DFT results

r2SCAN on r2SCAN+rVV10 geometries run on hydroxylated monoclinic HfO2(-111), with 2.3 terminal OH, 2.3 bridging OH and 2.3 H2O per nm², reacted HF (split into F (on Hf) and H (on O)), coverage 0.76 per nm² (remark: other products may be lower) finished: shift of the vacuum level by the adsorbate (relative to the adsorbate-free surface) = -0.05 eV
r2SCAN on r2SCAN+rVV10 geometries run on Ge(100)-(2×1), with one H on each dimer atom, adsorbed product of the step Ge-H* + GaMe3 → Ge-GaMe2* + CH4, coverage 0.78 per nm² (remark: the product may have lower forms) finished: shift of the vacuum level by the adsorbate (relative to the adsorbate-free surface) = -0.29 eV
r2SCAN on r2SCAN+rVV10 geometries run on (101)-oriented α-cristobalite SiO2 with a single-silanol surface concentration of 4.9 × 10¹⁴ cm⁻², adsorbed product of the step O-H* + Ir(MeCp)(chd) → O-Ir(chd)* + MeCpH (chd = 1,3-cyclohexadiene), coverage 0.61 per nm² (remark: the product may have lower forms) finished: shift of the vacuum level by the adsorbate (relative to the adsorbate-free surface) = -0.52 eV
r2SCAN on r2SCAN+rVV10 geometries run on β-Si3N4(0001) with 6.0 NH2 and 6.0 NH per nm², intact adsorbed Zr(NEtMe)4, coverage 0.67 per nm² finished: shift of the vacuum level by the adsorbate (relative to the adsorbate-free surface) = -0.08 eV
r2SCAN on r2SCAN+rVV10 geometries run on hydroxylated monoclinic ZrO2(-111), with 4.5 bridging OH per nm², intact adsorbed MeCHO, coverage 0.75 per nm² (remark: a bond of the surface opens) finished: shift of the vacuum level by the adsorbate (relative to the adsorbate-free surface) = -0.19 eV
r2SCAN on r2SCAN+rVV10 geometries run on hydroxylated α-Al2O3(0001) surface with 15.3 bridging OH groups per nm², intact adsorbed 2,2,6,6-tetramethyl-3,5-heptanedione (enol), coverage 0.73 per nm² finished: shift of the vacuum level by the adsorbate (relative to the adsorbate-free surface) = -0.47 eV